DFT results

* Mg4Zn3Se5Te2 (space group R3m): GGA-PBEsol formation energy -0.76 eV per atom